Computed values

When a random alloy of Bi1.5V0.5Te3 in R-3m is calculated with r2SCAN+rVV10, the average magnitude of the local V spin moment (atomic spheres) is 2.23 μ_B and the average magnitude of the local Te spin moment (atomic spheres) is 0.07 μ_B.
When the random-alloy phase of Mn<sub>x</sub>Co<sub>1−x</sub>Pt<sub>3</sub> (x = 0.75) in Pm-3m, #221 is calculated with r²SCAN, the average magnitude of the local Mn spin moment (atomic spheres) is 4.07 μ_B, the average magnitude of the local Co spin moment (atomic spheres) is 2.34 μ_B and the average magnitude of the local Pt spin moment (atomic spheres) is 0.25 μ_B.